Simulation summary

compound	space group	system	experiment	functional	refractive index at 589 nm including excitonic effects
Zn2Sb2O7	No. 12	+2.4% axial strain in the [001] direction	-	G0W0+BSE	1.865
HfO2	No. 60	-0.75% axial strain in the [001] direction	unstrained HfO2 (phase not stated): refractive index = 2.122 (at 589 nm)	G0W0+BSE	2.140
SrGaAlS4	P4/nbm	-	-	G0W0+BSE	2.244
Ca2ZnO3	No. 164	-	-	HSE06+BSE	2.085
RbTl3I4	No. 65	-	-	evGW+BSE	2.209
C4H12F4O2Se2Sn2	No. 2	P = 8 GPa	-	HSE06+BSE	2.185
LiLa2AgO2Se2	No. 115	at the lattice parameters of LiLa2AgO2S2	-	HSE06+BSE	2.643
MgBeZn4S6	No. 8	-2% axial strain in the [100] direction	-	G0W0+BSE	2.413